DFT results

r2SCAN predicts that PtRh3Sr2 in R-3m, rhombohedral has a Sr 4d partial density of states at the Fermi level per eV per Sr atom of 0.12, a Rh 4d partial density of states at the Fermi level per eV per Rh atom of 1.25 and a Pt 5d partial density of states at the Fermi level per eV per Pt atom of 0.31.

r2SCAN gives In2Ag3Sr in P63/mmc, hexagonal a perceptual lightness L* of 83, an a* value of 4, a b* value of 2 and a C*ab of 4.

r2SCAN predicts that PrO in Fm-3m has a Pr 5d partial density of states at the Fermi level per eV per Pr atom of 0.68 and an O 2p partial density of states at the Fermi level per eV per O atom of 0.084.

r2SCAN+rVV10 predicts that PuBrCl in P3m1 has an interband ε2 at 3 eV of 0.90 and an interband ε2 at 5 eV of 2.2.

r2SCAN predicts that CaTiN2 in Pna21 has a Pugh's ratio B/G of 2.60, a longitudinal sound velocity of 7.34 km/s, a transverse sound velocity of 3.70 km/s, a mean sound velocity vm of 4.15 km/s, a TD of 504 K and a glass limit of κ_lat of 1.4 W/(m K).

r2SCAN gives V5RbS8 in Cm, monoclinic a hole effective mass along the b axis of 1.2 mₑ, an effective hole mass 9° away from the [10−1] direction of 1.4 mₑ and an effective hole mass 30° away from the [101] direction of 4.2 mₑ.

r2SCAN gives GaRuSc in P-62m, hexagonal a density of electronic states at εF of 0.66 per eV per atom.

r2SCAN gives Rh5TiSc2B2 in P4/mbm, tetragonal a mean Bader charge on scandium atoms of 1.66 e, a mean Bader charge on titanium atoms of 1.48 e, a mean Bader charge on rhodium atoms of -0.90 e and a mean Bader charge on boron atoms of -0.15 e.

r2SCAN gives AlNiMnTi in F-43m, cubic a magnetization M of 0.0 Bohr magnetons per atom.

r2SCAN+rVV10 gives ZrHg2Tl2Cl6 in C2/m, monoclinic a mean Bader charge on thallium atoms of 0.72 e, a mean Bader charge on mercury atoms of 0.06 e, a mean Bader charge on zirconium atoms of 2.44 e and a mean Bader charge on chlorine atoms of -0.67 e.

r2SCAN gives KPaN2 in R-3m an in-plane (ab) electron effective mass of 3.9 mₑ and an electron mass parallel to the c-axis of 1.4 mₑ.

r2SCAN gives NiMn2 in Pnma, orthorhombic a log-log slope of magnetic moment versus volume of 0.67 and a hydrostatic bulk modulus of 113 GPa.

r2SCAN predicts that Ga2BaGe2 in P-3m1, trigonal has a Vzz(Ba) of -2.81 ×10²¹ V/m², an electric field gradient asymmetry η at the barium nucleus of 0.00, an unsigned quadrupole coupling constant (QCC) of Ba of 16.0 MHz, a position of the highest-frequency peak in the barium NQR spectrum of 8.01 MHz, a Vzz(Ga) of 1.44 ×10²¹ V/m² and an electric field gradient asymmetry η at the gallium nucleus of 0.00.

r2SCAN predicts that AgTi3C in Pm-3m, cubic has a minimum Ti–C interatomic distance of 2.09 Å and a minimum Ti–Ag interatomic distance of 2.96 Å.

r2SCAN+rVV10 gives Pu2MnTl3Te6 in C2/m, monoclinic a formation enthalpy of -0.8 eV/atom.

r2SCAN predicts that GaIr2CaSi in P4/nmm, tetragonal has a 3p orbital population per Si atom (occupied states) of 2.9 and an occupied Si 3p band center relative to the Fermi level of -4.43 eV.